formation of Hhfac* and OH* from hfac* and H2O* on Rh(100), Hhfac: hexafluoroacetylacetone (enol), hfac: hexafluoroacetylacetonate
functional: harmonic transition-state theory on r2SCAN+rVV10//rev-vdW-DF2
remark: the same calculation in rev-vdW-DF2 missed its lab check on barriers; a lower minimum lies just before the saddle
log10 of the forward rate constant in s⁻¹ (200 °C, per site at unit coverages): 10.9
log10 of the forward rate constant in s⁻¹ (300 °C, per site at unit coverages): 10.8
log10 of the forward rate constant in s⁻¹ (400 °C, per site at unit coverages): 10.7

ZrCl2(ads) → ZrCl(ads) + Cl(ads) on Al-terminated D023-ZrAl3(110)
functional: harmonic transition-state theory on r2SCAN+rVV10//rev-vdW-DF2
remark: the same calculation in rev-vdW-DF2 missed its lab check on barriers
log10 of the forward rate constant in s⁻¹ (200 °C): 4.4
log10 of the forward rate constant in s⁻¹ (300 °C): 5.8
log10 of the forward rate constant in s⁻¹ (400 °C): 6.8
log10 of the backward rate constant in s⁻¹ (300 °C, per site at unit coverages): 7.0

reaction Ir(EtCp)(chd)* + O* → Ir(chd)* + cyclo[C(CH2CH3)(O)CHCHCHCH]* on Ir(111) precovered with 5.0 O per nm², 1.61 nm² cell, chd: 1,3-cyclohexadiene
functional: harmonic transition-state theory on RPBE//rev-vdW-DF2
remark: an adsorbed state may be short-lived; the path may rise further; only an estimate, as no saddle converged; may be too fast, as any rise to the separated fragments isn't counted
log10 of the forward rate constant in s⁻¹ (200 °C, per site at unit coverages): -4.6
log10 of the forward rate constant in s⁻¹ (300 °C, per site at unit coverages): -1.8
log10 of the forward rate constant in s⁻¹ (400 °C, per site at unit coverages): 0.2

the reaction CHCHCHC* → CHCHC* + CH* on Al/Cu-terminated θ-CuAl2(101)
functional: harmonic transition-state theory on optB88-vdW//rev-vdW-DF2
remark: the same calculation in rev-vdW-DF2 missed its lab check on barriers
log10 of the forward rate constant in s⁻¹ (200 °C): -2.0
log10 of the forward rate constant in s⁻¹ (300 °C): 0.6
log10 of the forward rate constant in s⁻¹ (400 °C): 2.4
log10 of the backward rate constant in s⁻¹ (300 °C, per site at unit coverages): 2.9